First-principles data

At the transition-state theory on r2SCAN+rVV10 level, the reaction [C2H3O2]* + Mo(NtBu)2(NMe2)2 → NMe2* + [C2H3O2]Mo(NtBu)2(NMe2) (Mo(NtBu)2(NMe2)2 = bis(tert-butylimido)bis(dimethylamido)molybdenum) at a full inhibitor layer of acetic acid (bound by AcOH + OH* → C2H3O2* + H2O; 3.4 per nm²) on amorphous SiO2 with 4.1×10¹⁴ OH/cm² (1.45 nm² supercell, gas pressure 10 Pa) (remark: not checked against measurements; from a constrained structure, not a true saddle; one patch of a glass that a learned potential made; the slab has a lower form; with estimated vibrations) shows a log10(net TOF / s⁻¹) at 150 °C, without competing reactions of -9.7, a log10(net TOF / s⁻¹) at 250 °C, without competing reactions of -8.7 and a log10(net TOF / s⁻¹) at 350 °C, without competing reactions of -8.0.

According to transition-state theory on rev-vdW-DF2//r2SCAN+rVV10, the reaction [C2H3O2]* + Ru(C6H6)(chd) → [C2H3O2]Ru(C6H6)* + chd (Ru(C6H6)(chd) = (benzene)(1,3-cyclohexadiene)ruthenium) at a full inhibitor layer of acetic acid (bound by AcOH + NH2* → C2H3O2* + NH3; 4.3 per nm²), less one molecule per cell, on amorphous Si3N4 with 4.3 NH2 and 4.3 NH per nm² (1.16 nm² cell, gas at 10 Pa) (remark: not checked against measurements; from a constrained structure, not a true saddle; its edge-sharing tetrahedra may be unusually reactive; one patch of a glass that a learned potential made; the slab has a lower form; the true top may be higher; with estimated vibrations) has a log10(net TOF / s⁻¹) at 150 °C, without competing reactions of -26.9, a log10(net TOF / s⁻¹) at 250 °C, without competing reactions of -21.9 and a log10(net TOF / s⁻¹) at 350 °C, without competing reactions of -18.5.